Si diffusion via the O–Si⁴⁺–O path at the +0.7%-strained SiO2/Si(001) interface (model A, hop around site 18, ∠Si–O–Si = 144° and 154°)
functional: hybrid DFT (HSE06)
formation energy relative to the atom in crystalline Si: 2.84 eV
energy change in the hop: 1.36 eV
migration barrier: 2.01 eV

O2 on Re(0001) capped with one atomic layer of W at 1/4 ML O coverage
functional: PET-MAD (a learned potential)
O2 dissociation barrier: 0.00 eV
O2 dissociative adsorption energy: -10.7 eV

sample 3 of the Si0.5Ge0.5/amorphous Ti0.62(Si,Ge)0.38 junction with Si replaced by Sn at site 1 of plane 1 (neighbour shell of 3 Ti, 2 Ge and 1 Si)
functional: PET-MAD (a learned potential, unrelaxed)
segregation energy from the bulk: -0.391 eV

O on Y(0001)
functional: r2SCAN (VASP, four layers)
O adsorption energy at 1/4 ML: -6.66 eV
change in work function at 1/4 ML: 0.13 eV
upright O vibration at 1/4 ML: 191 cm⁻¹

O/Rh(111) at -1.3% strain
functional: PET-MAD (a learned potential)
O adsorption energy at 1/4 ML: -2.84 eV
O adsorption energy from 1/4 to 1/2 ML: -2.33 eV
O adsorption energy from 1/2 to 1 ML: -1.09 eV
upright O vibration at 1/4 ML: 526 cm⁻¹

Σ27(115) grain boundary in Cu with substitutional S at the loose site
functional: LDA (SIESTA, unrelaxed, basis: double-ζ polarised, transmission mesh ang: 130)
specific resistance: 0.4689 fΩ m²

Σ7 twist (0001) grain boundary in Ru with S in hole 1 and S for its roomy atom and S for its tight atom
functional: PET-MAD (a learned potential)
segregation energy per defect: -0.883 eV
boundary energy: 0.137 J/m²
excess volume: 0.883 Å

O/Be(0001) at -4.5% strain
functional: HSE06 (our DFT code, free layers: 4, k points: 12, layers: 8)
O adsorption energy at 1/4 ML: -3.60 eV
O adsorption energy from 1/4 to 1/2 ML: -2.98 eV
O adsorption energy from 1/2 to 1 ML: 0.686 eV
change in work function at 1/4 ML: 0.43 eV

oxygen left on a one-atom-thick palladium overlayer on the (111) face of gold by an exposure of 1000 L to O2 at 480 K
functional: kinetic Monte Carlo on the mean of r2SCAN and BEEF-vdW
oxygen coverage: 0.26 ML

Σ5(210) grain boundary in Co with B in hole 1 and O in hole 2 and O for its roomy atom
functional: PET-OMATPES (a learned potential)
segregation energy per defect: -1.66 eV
boundary energy: -4.28 J/m²
excess volume: 2.62 Å

oxygen adlayer formed by exposing Ru(0001) to 1.5 langmuirs of O2 at 200 K
functional: kinetic Monte Carlo on BEEF-vdW (Quantum ESPRESSO)
oxygen coverage: 0.44 ML

oxygen on Ti(0001)
functional: r2SCAN (our DFT code, free layers: 2, k points: 12, layers: 4, vacuum ang: 20)
O adsorption energy at 1/4 ML: -6.39 eV
change in work function at 1/4 ML: -0.28 eV

O adsorbed on an Al/Mo/Al(111) sandwich structure strained by +2%
functional: the mean of r2SCAN and BEEF-vdW
O adsorption energy at 1/4 ML: -4.24 eV
O adsorption energy from 1/4 to 1/2 ML: -4.55 eV
change in work function at 1/4 ML: -0.07 eV
upright O vibration at 1/4 ML: 366 cm⁻¹
energy of swapping the top two layers under oxygen: 0.99 eV/atom

sample 4 of an amorphous Ti0.33Si0.67 contact to Si with C inserted in a void within the film (site 2, without neighbours)
functional: PET-MAD (a learned potential, unrelaxed)
segregation energy from the bulk: 1.56 eV

Ga-for-Si substitution at plane 3, site 1 (4-fold coordinated by Si) in a-Ti0.50Si0.50-on-Si contact sample 26
functional: PET-MAD (a learned potential, unrelaxed)
segregation energy from the bulk: -0.515 eV

O/Mo(110) at -2% strain
functional: PET-MAD (a learned potential)
O adsorption energy at 1/4 ML: -5.04 eV
O adsorption energy from 1/4 to 1/2 ML: -4.73 eV
O adsorption energy from 1/2 to 1 ML: -4.10 eV
upright O vibration at 1/4 ML: 490 cm⁻¹

wide sample 3 of the Si/amorphous Ti0.50Si0.50 interface with S in place of Si at site 7 of layer 1 (surrounded by 5 Ti and 2 Si)
functional: a tunnelling model on r2SCAN (VASP, unrelaxed)
log10 of the contact resistivity in Ω cm²: -9.36

Sb hopping along Si³⁺-O-Si³⁺ at a Si(110)/SiO2 interface, model E (across 21: Si-O-Si 139°) with charge +1
functional: PET-MAD (a learned potential)
formation energy relative to the atom in crystalline Si and a host with the same charge: 3.26 eV
energy change in the hop: -0.653 eV

Rh Σ5(210) GB with interstitial S (site 1) and Si substituting for Rh at the small-volume site
functional: r2SCAN (our DFT code, on a learned potential's structure, mesh ang: 32)
segregation energy per defect: -1.17 eV
boundary energy: -0.823 J/m²

CHCl + H3C–SiH3 insertion reaction
functional: OrbMol (a learned potential, on PBE0 structures)
insertion barrier: 13.13 kJ/mol
reaction energy: -348.80 kJ/mol
singlet-triplet gap of the attacker: 23.38 kJ/mol

B for Si in plane 4 (site 1, with 4 Si as neighbours) at a contact of amorphous Ti0.50Si0.50 on Si, sample 23
functional: r2SCAN (VASP, relaxed)
segregation energy from the bulk: -0.415 eV
shift of the electron barrier: 0.624 eV
volume added by the dopant: -11.2 Å³

a Σ5 twist (100) grain boundary in Cu with its tight atom taken out
functional: PET-MAD (a learned potential)
segregation energy per defect: -0.0753 eV
boundary energy: 1.38 J/m²
excess volume: 0.504 Å

oxygen adsorbed on a V bilayer on Fe(110) at a strain of +4.3%
functional: PET-MAD (a learned potential)
O adsorption energy at 1/4 ML: -6.40 eV
O adsorption energy from 1/4 to 1/2 ML: -5.24 eV
O adsorption energy from 1/2 to 1 ML: -3.96 eV
upright O vibration at 1/4 ML: 559 cm⁻¹

Σ27(552) grain boundary in Mo with its roomy atom taken out and S for its tight atom
functional: DFT (r2SCAN)
segregation energy per defect: -2.02 eV
excess volume: 1.03 Å
specific resistance: 1.072 fΩ m²

Cu Σ5(100) twist boundary with C_i at interstitial site 1 and S_Cu at the tight site
functional: PET-MAD (a learned potential)
segregation energy per defect: -0.506 eV
boundary energy: 0.312 J/m²
excess volume: 0.814 Å

interfacial B hopping in Si(001)/SiO2 (model A, charge state +1, path Si⁰-Si¹⁺-O, entry 27: r(Si-Si) = 2.35 Å, θ(Si-O-Si) = 141°)
functional: PET-MAD (a learned potential)
formation energy relative to the atom in crystalline Si and a host with the same charge: 2.85 eV
migration barrier: 1.12 eV

Σ5 twist (100) grain boundary in Co, second form, with B in hole 1 and S in hole 2 and B in hole 3
functional: PET-OMATPES (a learned potential)
segregation energy per defect: -1.94 eV
boundary energy: -1.41 J/m²
excess volume: 0.784 Å

Ga(CH3) + H3CH2Si–PH2 insertion reaction
functional: CCSD(T) at the basis limit
binding energy of the complex: 14.06 kJ/mol
insertion barrier: 76.15 kJ/mol
reaction energy: -93.14 kJ/mol

O2 on Ir(111) capped with one atomic layer of Ti at 1/4 ML O coverage
functional: PET-MAD (a learned potential)
O2 dissociation barrier: 0.00 eV
O2 dissociative adsorption energy: -12.7 eV

SiH(SiH3) + H3Si–PH2 insertion reaction
functional: CCSD(T) (PySCF, basis: jun-cc-pV(T+d)Z, threshold: 3e-05)
binding energy of the complex: 107.74 kJ/mol
insertion barrier: -24.11 kJ/mol
reaction energy: -230.30 kJ/mol

second variant of the (10-13) grain boundary in ruthenium with one boron atom in each of interstices 1, 2 and 3
functional: LDA (Quantum ESPRESSO, on a learned potential's structure)
segregation energy per defect: -1.25 eV

phosphorus diffusion hop along Si³⁺-O-Si³⁺ bridge 36 (∠Si-O-Si = 152°) in model A of the SiO2/Si(111) interface
functional: hybrid DFT (HSE06)
formation energy relative to the atom in crystalline Si: 3.20 eV
energy change in the hop: -0.101 eV
migration barrier: 1.41 eV